| formula | symmetry | case | functional | remark | work function Φ [eV] |
|---|---|---|---|---|---|
| Pd2Au | C2/c | (001) surface, 4.6 Å film | OFR2 | - | 5.35 |
| Ti2TaSb | P4/mmm | (110) surface, 9.7 Å film | r²SCAN | - | 4.32 |
| BaPdCuGa2 intermetallic | P4/nmm, tetragonal | (110)-oriented surface, 10.9 Å film | GGA-PBEsol | - | 3.37 |
| vanadium tungsten silicide VW2Si6 | Immm, orthorhombic | (010)-oriented surface, 3.9 Å film | GGA-PBEsol | - | 4.43 |
| SrIn8 | I4/mmm | (100) surface, 14.7 Å film | r²SCAN+D4 | - | 3.89 |
| Zr3Ir2NiZnAl2 | Amm2 | (010) surface, 6.1 Å film | r²SCAN | - | 3.74 |
| BaGaAl intermetallic | P4/nmm, tetragonal | (100)-oriented surface, 11.1 Å film | HSE | doubtful | 2.67 |
| RhPt2Ni2Al5 intermetallic | P4/mmm, tetragonal | (110)-oriented surface, 6.2 Å film | GGA-PBEsol | doubtful: the k-mesh, or the interpolation on it, may be too coarse | 4.88 |
| InAuNiSn intermetallic | C2/m, monoclinic | (010)-oriented surface, 10.3 Å film | GGA-PBEsol | - | 4.56 |
| Sr2PtZn intermetallic | P21/m, monoclinic | (010)-oriented surface, 6.6 Å film | HSE | - | 2.79 |
| Sc2Te | C2/m | (100) surface, 22.5 Å film | HSE | - | 3.65 |
| FeCo3Ni8 | P-31m | (10-10) surface, 3.7 Å film | HSE | doubtful: the cells may be in different spin or electronic states, so their differences needn't come from the stated change | 4.18 |
| LaTa2Fe3 intermetallic | P4/mmm, tetragonal | (101)-oriented surface, 11.6 Å film | DFT-LDA | - | 3.84 |
| Ta4Rh5 intermetallic | - | (100)-cut slab, about 8 Å thick ({110} on the underlying cubic axes) | r²SCAN | - | 4.19 |
| In2TeMoO8 | Cmmm, orthorhombic | (010)-oriented surface, 3.5 Å film | GGA-PBEsol | doubtful | 4.93 |
| WIr8 intermetallic | I4/mmm, tetragonal | (001)-oriented surface, 7.7 Å film | vdW-DF3-opt1 | - | 5.62 |
| ordered InP0.6As0.4 | R-3m, rhombohedral | (11-20)-oriented surface, 7.8 Å film | GGA-PBEsol | - | 4.77 |
| TaPtS2Se2 | - | atomically thin sheet | DFT-LDA | doubtful | 4.98 |
| ZrTa2Nb3 intermetallic | P4/mmm, tetragonal | (110)-oriented surface, 4.7 Å film | GGA-PBEsol | - | 4.42 |
| yttrium iridium phosphide YIr2P2 | - | (100)-cut slab, about 8 Å thick (on the ordered crystal's own axes), with Rh for the outermost Ir | HSE | - | 4.24 |
| NbPt2 intermetallic | - | (110)-cut slab, about 10 Å thick, with Hf for the outermost Nb | GAM | - | 4.32 |
| V2CoPd intermetallic | P4/mmm, tetragonal | (110)-oriented surface, 3.7 Å film | r²SCAN+rVV10 | - | 4.55 |
| TiCo5 intermetallic | Cmmm, orthorhombic | (100)-oriented surface, 5.2 Å film | r²SCAN | doubtful | 4.20 |
| Sc6Zr2Ag intermetallic | P-62m, hexagonal | (10-10)-oriented surface, 7.3 Å film | BEEF-vdW | - | 3.80 |